Calculations on Sn-substituted InGaZnO₄ (R3m, 25% of the Ga sublattice, 3.1×10²¹ cm⁻³) (crystalline, separate Ga and Zn layers, periodic dopants (q = 0), undoped r2SCAN cell, w/o SOC) with HSE06 on r2SCAN geometries (remark: not checked against measurements; the Fermi level is uncertain) yield a Fermi level above the conduction band edge of 1.962 eV.
Calculations on hexagonal ZnO (P63mc) with I substituting for 6.25% of the O atoms (2.6×10²¹ cm⁻³) (periodic neutral impurities, r2SCAN lattice of the undoped host, spin-orbit coupling neglected) with TASK on r2SCAN geometries (remark: not checked against measurements; the Fermi level is uncertain) yield a Fermi level above the conduction band edge of 1.518 eV.
Calculations on Ce-substituted InGaZnO₄ (R3m, 11.1% of the Ga sublattice, 1.4×10²¹ cm⁻³) (crystalline, separate Ga and Zn layers, periodic dopants (q = 0), undoped r2SCAN cell, w/o SOC) with DFT (r2SCAN) (remark: not checked against measurements; dopant states pin the Fermi level, so the carrier count is an estimate) yield a Fermi level above the conduction band edge (undoped host with as many electrons in rigid bands) of 0.660 eV and a density of states at the Fermi level (undoped host with as many electrons in rigid bands) of 9.7e+20 per eV per cm³.
Calculations on 4H-SiC:Sb (P63mc, [Sb] = 3.0×10²¹ cm⁻³, 6.25% of Si sites) (neutral dopant in a periodic supercell, quasi-cubic site with 4 C neighbors, undoped r2SCAN lattice parameters, 3m site symmetry, without SOC) with TASK on r2SCAN geometries (remark: not checked against measurements; another form is close in energy, and other methods may prefer it; the Fermi level is uncertain) yield a Fermi level above the conduction band edge of 0.576 eV.
Calculations on β-Ga2O3 (C2/m) with Hf on 8.33% of the Ga sites (3.2×10²¹ cm⁻³) (periodic array of neutral dopants, site beside 6 O, at the undoped r2SCAN lattice, no spin-orbit coupling) with LAK on r2SCAN geometries (remark: not checked against measurements) yield a Fermi level above the conduction band edge of 1.743 eV.
With LAK on r2SCAN geometries, we obtain for InGaZnO4 (R3m) with Sn on 11.1% of the In sites (1.4×10²¹ cm⁻³) (crystal with Ga and Zn in separate layers, periodic array of neutral dopants, at the undoped r2SCAN lattice, no spin-orbit coupling) (remark: not checked against measurements) a Fermi level above the conduction band edge (undoped host with as many electrons in rigid bands) of 1.309 eV and a density of states at the Fermi level (undoped host with as many electrons in rigid bands) of 2.1e+21 per eV per cm³.
With DFT (r2SCAN), we obtain for Si3Ge (P-4m2) with As on 4.17% of the Si sites (1.5×10²¹ cm⁻³) (ordered alloy, periodic array of neutral dopants, site beside 2 Si and 2 Ge, at the undoped r2SCAN lattice, site symmetry mm2, no spin-orbit coupling) (remark: not checked against measurements; another form is close in energy, and other methods may prefer it; the sampled k-points may miss some valleys) a Fermi level above the conduction band edge of 0.481 eV.
With TASK on r2SCAN geometries, we obtain for SiC (polytype 4H, P63mc) with 7.6×10²⁰ cm⁻³ of As impurities at 1.56% occupancy of the C sublattice (r2SCAN cell dimensions of the dopant-free crystal, periodic neutral dopants, h site 4-fold coordinated by Si, local point group 3m, spin-orbit effects excluded) (remark: not checked against measurements; another form is close in energy, and other methods may prefer it) a Fermi level above the conduction band edge (undoped host with as many electrons in jellium) of 0.337 eV.
With TASK on r2SCAN geometries, we obtain for Ta-doped InGaZnO₄ (R3m, 6.25% of In sites, 7.7×10²⁰ cm⁻³) (crystalline, separate Ga and Zn layers, periodic dopants (q = 0), undoped r2SCAN cell, w/o SOC) (remark: not checked against measurements) a Fermi level above the conduction band edge (undoped host with as many electrons in rigid bands) of 1.326 eV and a density of states at the Fermi level (undoped host with as many electrons in rigid bands) of 2.2e+21 per eV per cm³.
Calculations on 0.463 at.% Sb-substituted Si (Fd-3m, impurity density 2.3×10²⁰ cm⁻³) (periodic neutral impurities, r2SCAN lattice of the undoped host, spin-orbit coupling neglected) with TASK on r2SCAN geometries (remark: not checked against measurements) yield a Fermi level above the conduction band edge (undoped host with as many electrons in rigid bands) of 0.123 eV and a density of states at the Fermi level (undoped host with as many electrons in rigid bands) of 3e+21 per eV per cm³.
Calculations on Cl-doped In₂O₃ (Ia-3, 9.5×10²⁰ cm⁻³, 2.08% of O sites substituted) (periodic neutral impurities, r2SCAN lattice of the undoped host, spin-orbit coupling neglected) with TASK on r2SCAN geometries (remark: not checked against measurements) yield a Fermi level above the conduction band edge (undoped host with as many electrons in rigid bands) of 1.110 eV and a density of states at the Fermi level (undoped host with as many electrons in rigid bands) of 1.6e+21 per eV per cm³.
Calculations on nitrogen-doped 3C-SiC (F-43m) with [N_C] = 7.6×10²⁰ cm⁻³ (1.56% of that sublattice) (periodic neutral impurities, r2SCAN lattice of the undoped host, spin-orbit coupling neglected) with LAK on r2SCAN geometries (remark: not checked against measurements) yield a Fermi level above the conduction band edge (undoped host with as many electrons in jellium) of 0.411 eV.
With DFT (r2SCAN), we obtain for the F-43m InP host with silicon incorporated at 3.12% of the indium lattice positions (6.1×10²⁰ cm⁻³) (neutral dopants in a periodic supercell, lattice constants fixed at the undoped r2SCAN+rVV10 values, without SOC) (remark: not checked against measurements) a Fermi level above the conduction band edge (undoped host with as many electrons in rigid bands) of 0.920 eV and a density of states at the Fermi level (undoped host with as many electrons in rigid bands) of 3.7e+21 per eV per cm³.
Calculations on 1.85 at.% Sb-substituted Si (Fd-3m, impurity density 9.2×10²⁰ cm⁻³) (periodic neutral impurities, r2SCAN lattice of the undoped host, spin-orbit coupling neglected) with LAK on r2SCAN geometries (remark: not checked against measurements) yield a Fermi level above the conduction band edge (undoped host with as many electrons in jellium) of 0.255 eV.
With LAK on r2SCAN geometries, we obtain for ZnO (space group P6_3mc) doped with 8.8×10²⁰ cm⁻³ of H replacing 2.08% of the O atoms (neutral dopants in a periodic supercell, lattice constants fixed at the undoped r2SCAN values, 3m site symmetry, without SOC) (remark: not checked against measurements; another form is close in energy, and other methods may prefer it) a Fermi level above the conduction band edge (undoped host with as many electrons in jellium) of 1.026 eV.
With TASK on r2SCAN geometries, we obtain for GaAs (F-43m) with S on 3.12% of the As sites (6.9×10²⁰ cm⁻³) (periodic array of neutral dopants, at the undoped r2SCAN lattice, no spin-orbit coupling) (remark: not checked against measurements; the sampled k-points may miss some valleys) a Fermi level above the conduction band edge (undoped host with as many electrons in jellium) of 0.654 eV.
Calculations on the F-43m InP host with tellurium incorporated at 3.12% of the phosphorus lattice positions (6.1×10²⁰ cm⁻³) (neutral dopants in a periodic supercell, lattice constants fixed at the undoped r2SCAN+rVV10 values, without SOC) with TASK on r2SCAN geometries (remark: not checked against measurements) yield a Fermi level above the conduction band edge (undoped host with as many electrons in rigid bands) of 0.734 eV and a density of states at the Fermi level (undoped host with as many electrons in rigid bands) of 4e+21 per eV per cm³.
Calculations on zinc-blende SiC (3C, F-43m) with 6.25% P substitution on the Si sublattice (3.0×10²¹ dopants/cm³) (periodic neutral impurities, r2SCAN lattice of the undoped host, spin-orbit coupling neglected) with HSE06 on r2SCAN geometries (remark: not checked against measurements) yield a Fermi level above the conduction band edge of 0.986 eV.
With LAK on r2SCAN geometries, we obtain for 1.85 at.% Bi-substituted Si (Fd-3m, impurity density 9.2×10²⁰ cm⁻³) (periodic neutral impurities, r2SCAN lattice of the undoped host, spin-orbit coupling neglected) (remark: not checked against measurements) a Fermi level above the conduction band edge (undoped host with as many electrons in jellium) of 0.255 eV.
Calculations on Zr-substituted InGaZnO₄ (R3m, 25% of the In sublattice, 3.1×10²¹ cm⁻³) (crystalline, separate Ga and Zn layers, periodic dopants (q = 0), undoped r2SCAN cell, w/o SOC) with LAK on r2SCAN geometries (remark: not checked against measurements; the Fermi level is uncertain) yield a Fermi level above the conduction band edge of 1.742 eV.
With TASK on r2SCAN geometries, we obtain for Hf-doped InGaZnO₄ (R3m, 6.25% of In sites, 7.7×10²⁰ cm⁻³) (crystal with Ga and Zn in separate layers, periodic array of neutral dopants, at the undoped r2SCAN lattice, site symmetry 3m, no spin-orbit coupling) (remark: not checked against measurements; another form is close in energy, and other methods may prefer it) a Fermi level above the conduction band edge (undoped host with as many electrons in rigid bands) of 0.918 eV and a density of states at the Fermi level (undoped host with as many electrons in rigid bands) of 1.5e+21 per eV per cm³.
Calculations on InGaZnO4 (R3m) with Hf on 25% of the Ga sites (3.1×10²¹ cm⁻³) (crystal with Ga and Zn in separate layers, periodic array of neutral dopants, at the undoped r2SCAN lattice, no spin-orbit coupling) with DFT (r2SCAN) (remark: not checked against measurements) yield a Fermi level above the conduction band edge (undoped host with as many electrons in jellium) of 1.997 eV.
Calculations on monoclinic Ga₂O₃ (β phase, C2/m) with a substitutional Hf density of 9.5×10²⁰/cm³ (2.5% of the Ga lattice sites) (neutral dopant in a periodic supercell, site coordinated by 6 O, undoped r2SCAN lattice parameters, without SOC) with TASK on r2SCAN geometries (remark: not checked against measurements) yield a Fermi level above the conduction band edge (undoped host with as many electrons in rigid bands) of 0.971 eV and a density of states at the Fermi level (undoped host with as many electrons in rigid bands) of 1.8e+21 per eV per cm³.
Calculations on phosphorus-doped 3C-SiC (F-43m) with [P_C] = 4.5×10²⁰ cm⁻³ (0.926% of that sublattice) (periodic neutral impurities, r2SCAN lattice of the undoped host, spin-orbit coupling neglected) with DFT (r2SCAN) (remark: not checked against measurements) yield a Fermi level above the conduction band edge (undoped host with as many electrons in jellium) of 0.305 eV.
Calculations on 3C-SiC (F-43m) with Sb on 1.56% of the Si sites (7.6×10²⁰ cm⁻³) (periodic array of neutral dopants, at the undoped r2SCAN lattice, no spin-orbit coupling) with LAK on r2SCAN geometries (remark: not checked against measurements) yield a Fermi level above the conduction band edge of 0.407 eV.
Calculations on the F-43m SiGe host with bismuth incorporated at 1.56% of the germanium lattice positions (3.7×10²⁰ cm⁻³) (ordered alloy, periodically repeated neutral dopants, lattice constants fixed at the undoped r2SCAN values, no SOC) with LAK on r2SCAN geometries (remark: not checked against measurements) yield a Fermi level above the conduction band edge (undoped host with as many electrons in rigid bands) of 0.145 eV and a density of states at the Fermi level (undoped host with as many electrons in rigid bands) of 3.9e+21 per eV per cm³.
With DFT (r2SCAN), we obtain for InGaZnO4 (R3m) with Hf on 11.1% of the Ga sites (1.4×10²¹ cm⁻³) (crystal with Ga and Zn in separate layers, periodic array of neutral dopants, at the undoped r2SCAN lattice, no spin-orbit coupling) (remark: not checked against measurements) a Fermi level above the conduction band edge of 1.299 eV.
Calculations on the F-43m GaAs host with tin incorporated at 3.12% of the gallium lattice positions (6.9×10²⁰ cm⁻³) (periodic neutral impurities, r2SCAN lattice of the undoped host, spin-orbit coupling neglected) with LAK on r2SCAN geometries (remark: not checked against measurements; the sampled k-points may miss some valleys) yield a Fermi level above the conduction band edge of 0.569 eV.
With TASK on r2SCAN geometries, we obtain for hexagonal GaN (P63mc) with Ge substituting for 6.25% of the Ga atoms (2.7×10²¹ cm⁻³) (periodic neutral impurities, r2SCAN lattice of the undoped host, spin-orbit coupling neglected) (remark: not checked against measurements) a Fermi level above the conduction band edge (undoped host with as many electrons in jellium) of 1.920 eV.
Calculations on hexagonal ZnO (P63mc) with Y substituting for 2.78% of the Zn atoms (1.2×10²¹ cm⁻³) (periodic neutral impurities, r2SCAN lattice of the undoped host, spin-orbit coupling neglected) with TASK on r2SCAN geometries (remark: not checked against measurements) yield a Fermi level above the conduction band edge (undoped host with as many electrons in rigid bands) of 1.139 eV and a density of states at the Fermi level (undoped host with as many electrons in rigid bands) of 2e+21 per eV per cm³.
With LAK on r2SCAN geometries, we obtain for InGaZnO4 (R3m) with Ge on 25% of the Ga sites (3.1×10²¹ cm⁻³) (crystal with Ga and Zn in separate layers, periodic array of neutral dopants, at the undoped r2SCAN lattice, no spin-orbit coupling) (remark: not checked against measurements) a Fermi level above the conduction band edge (undoped host with as many electrons in jellium) of 1.961 eV.
With LAK on r2SCAN geometries, we obtain for the F-43m GaAs host with germanium incorporated at 1.56% of the gallium lattice positions (3.4×10²⁰ cm⁻³) (periodic neutral impurities, r2SCAN lattice of the undoped host, spin-orbit coupling neglected) (remark: not checked against measurements) a Fermi level above the conduction band edge (undoped host with as many electrons in rigid bands) of 0.479 eV and a density of states at the Fermi level (undoped host with as many electrons in rigid bands) of 2.5e+21 per eV per cm³.